Simulation summary

Q: What does transition-state theory on HSE06-D3(BJ) on r2SCAN+rVV10 geometries give for one O2 molecule on free-standing monolayer h-BN with a six-atom hole (one ring) whose 6 rim atoms each carry one H (remark: not checked against measurements; the molecule can also react with the sheet; rough, by a factor of ten or more; no tunnelling)?
A: The log10 of the number of permeation-barrier crossings per pore per second from feed gas at 1 bar and 25 °C is -17.0 and the log10 of the number of permeation-barrier crossings per pore per second from feed gas at 1 bar and 400 °C is -4.5.

Task: estimate the transition-state theory on HSE06-D3(BJ) on r2SCAN+rVV10 geometries result for one NO molecule on free-standing pristine hexagonal bilayer SiO2 (remark: not checked against measurements; rough, by a factor of ten or more; no tunnelling).
Answer: log10 of the number of permeation-barrier crossings per pore per second from feed gas at 1 bar and 25 °C -6.7 and log10 of the number of permeation-barrier crossings per pore per second from feed gas at 1 bar and 400 °C -0.2

Q: What does transition-state theory on RPBE-D3(0) on r2SCAN+rVV10 geometries give for one Ne atom on free-standing graphene with a six-atom hole (one ring) (remark: not checked against measurements; rough, by a factor of ten or more; no tunnelling)?
A: The log10 of the number of permeation-barrier crossings per pore per second from feed gas at 1 bar and 25 °C is 3.9 and the log10 of the number of permeation-barrier crossings per pore per second from feed gas at 1 bar and 400 °C is 5.7.

Task: estimate the transition-state theory on RPBE-D3(0) on r2SCAN+rVV10 geometries result for one Ne atom on free-standing monolayer h-BN with a six-atom hole (one ring) whose 6 rim atoms each carry one H (remark: not checked against measurements; rough, by a factor of ten or more; no tunnelling).
Answer: log10 of the number of permeation-barrier crossings per pore per second from feed gas at 1 bar and 25 °C -4.0 and log10 of the number of permeation-barrier crossings per pore per second from feed gas at 1 bar and 400 °C 1.8

Task: estimate the transition-state theory on rev-vdW-DF2 on r2SCAN+rVV10 geometries result for a single Ar atom on pristine freestanding graphene (remark: not checked against measurements; bonds of the sheet break open; rough, by a factor of ten or more; no tunnelling).
Answer: log10 of the number of permeation-barrier crossings per pore per second from feed gas at 1 bar and 25 °C -297.9 and log10 of the number of permeation-barrier crossings per pore per second from feed gas at 1 bar and 400 °C -128.8

Q: What does transition-state theory on r2SCAN+rVV10 give for one H2 molecule on free-standing nanoporous graphene (one C6 ring removed, 6 pore-edge C atoms replaced by O) (remark: not checked against measurements; rough, by a factor of ten or more; no tunnelling)?
A: The log10 of the number of permeation-barrier crossings per pore per second from feed gas at 1 bar and 25 °C is 6.6, the log10(prefactor/s⁻¹) for single-pore barrier crossing from the gas (p = 1 bar, T = 25 °C) is 7.0, the log10 of the number of permeation-barrier crossings per pore per second from feed gas at 1 bar and 400 °C is 7.5 and the log10(prefactor/s⁻¹) for single-pore barrier crossing from the gas (p = 1 bar, T = 400 °C) is 7.7.

Q: What does transition-state theory on RPBE-D3(0) on r2SCAN+rVV10 geometries give for one Cl atom on free-standing monolayer h-BN with a single B vacancy (remark: not checked against measurements; rough, by a factor of ten or more; no tunnelling)?
A: The log10 of the hopping rate in 1/s over the barrier through the sheet, from the landing position at 25 °C is -23.7 and the log10 of the hopping rate in 1/s over the barrier through the sheet, from the landing position at 400 °C is -3.7.

Task: estimate the transition-state theory on r2SCAN+rVV10 result for a defect-free freestanding 1H-MoSe2 monolayer with one Ne atom on it (remark: not checked against measurements; rough, by a factor of ten or more; no tunnelling).
Answer: log10 of the number of permeation-barrier crossings per pore per second from feed gas at 1 bar and 25 °C -110.7, log10(prefactor/s⁻¹) for single-pore barrier crossing from the gas (p = 1 bar, T = 25 °C) 5.5, log10 of the number of permeation-barrier crossings per pore per second from feed gas at 1 bar and 400 °C -45.7 and log10(prefactor/s⁻¹) for single-pore barrier crossing from the gas (p = 1 bar, T = 400 °C) 5.8

Q: What does transition-state theory on RPBE-D3(0) on r2SCAN+rVV10 geometries give for one Ar atom on free-standing monolayer h-BN with a ten-atom hole (two fused rings) whose 8 rim atoms each carry one H (the relaxed defect's two sides differ, and one is called the upper) (remark: not checked against measurements; rough, by a factor of ten or more; no tunnelling)?
A: The log10 of the number of permeation-barrier crossings per pore per second from feed gas at 1 bar and 25 °C is 5.6 and the log10 of the number of permeation-barrier crossings per pore per second from feed gas at 1 bar and 400 °C is 6.1.

Task: estimate the transition-state theory on r2SCAN+rVV10 result for a single H atom on pristine freestanding graphene (remark: not checked against measurements; the atom probably desorbs more easily than it passes; rough, by a factor of ten or more; no tunnelling).
Answer: log10 of the hopping rate in 1/s over the barrier through the sheet, from the landing position at 25 °C -56.5, log10 of the prefactor for crossing the barrier through the sheet in s⁻¹ (from where it lands, 25 °C) 14.8, log10 of the hopping rate in 1/s over the barrier through the sheet, from the landing position at 400 °C -17.6 and log10 of the prefactor for crossing the barrier through the sheet in s⁻¹ (from where it lands, 400 °C) 14.0

Task: estimate the transition-state theory on rev-vdW-DF2 on r2SCAN+rVV10 geometries result for one Xe atom on free-standing graphene with a ten-atom hole (two fused rings) whose 8 rim atoms each carry one H (remark: not checked against measurements; rough, by a factor of ten or more; no tunnelling).
Answer: log10 of the number of permeation-barrier crossings per pore per second from feed gas at 1 bar and 25 °C -4.2 and log10 of the number of permeation-barrier crossings per pore per second from feed gas at 1 bar and 400 °C 1.5

Q: What does transition-state theory on HSE06-D3(BJ) on r2SCAN+rVV10 geometries give for a single Si atom on a freestanding h-BN monolayer with one N vacancy (the relaxed defect's two sides differ, and one is called the upper) (remark: not checked against measurements; only between two bound sites, not for getting free; leaving the opening costs more; rough, by a factor of ten or more; no tunnelling)?
A: The log10 of the rate of crossing the barrier through the sheet in s⁻¹ (from where it lands from above, 25 °C) is -32.4 and the log10 of the rate of crossing the barrier through the sheet in s⁻¹ (from where it lands from above, 400 °C) is -7.3.

Q: What does transition-state theory on RPBE-D3(0) on r2SCAN+rVV10 geometries give for one He atom on free-standing monolayer h-BN with a ten-atom hole (two fused rings) whose 8 rim atoms each carry one H (the relaxed defect's two sides differ, and one is called the upper) (remark: not checked against measurements; rough, by a factor of ten or more; no tunnelling)?
A: The log10 of the number of permeation-barrier crossings per pore per second from feed gas at 1 bar and 25 °C is 8.1 and the log10 of the number of permeation-barrier crossings per pore per second from feed gas at 1 bar and 400 °C is 8.0.

Task: estimate the transition-state theory on RPBE-D3(0) on r2SCAN+rVV10 geometries result for one Br atom on free-standing monolayer 1H-WS2 with one S vacancy in the upper face (remark: not checked against measurements; bonds of the sheet break open; the atom probably desorbs more easily than it passes; rough, by a factor of ten or more; no tunnelling).
Answer: log10 of the rate of crossing the barrier through the sheet in s⁻¹ (from where it lands from above, 25 °C) -131.5 and log10 of the rate of crossing the barrier through the sheet in s⁻¹ (from where it lands from above, 400 °C) -51.4

Task: estimate the transition-state theory on r2SCAN+rVV10 result for a single Br atom on free-standing nanoporous graphene (one hexagon of six C atoms removed, 6 pore-edge atoms substituted by O) (remark: not checked against measurements; the atom probably desorbs more easily than it passes; rough, by a factor of ten or more; no tunnelling).
Answer: log10 of the hopping rate in 1/s over the barrier through the sheet, from the landing position at 25 °C -10.7, log10 of the prefactor for crossing the barrier through the sheet in s⁻¹ (from where it lands, 25 °C) 11.6, log10 of the hopping rate in 1/s over the barrier through the sheet, from the landing position at 400 °C 1.7 and log10 of the prefactor for crossing the barrier through the sheet in s⁻¹ (from where it lands, 400 °C) 11.6

Q: What does transition-state theory on HSE06-D3(BJ) on r2SCAN+rVV10 geometries give for one Ne atom on free-standing monolayer 1H-MoS2 with O in place of one S of the upper face (remark: not checked against measurements; bonds of the sheet break open; new bonds form within the sheet; assumes that the spin changes freely; rough, by a factor of ten or more; no tunnelling)?
A: The log10 of the number of permeation-barrier crossings per pore per second from feed gas at 1 bar and 25 °C is -134.5 and the log10 of the number of permeation-barrier crossings per pore per second from feed gas at 1 bar and 400 °C is -56.1.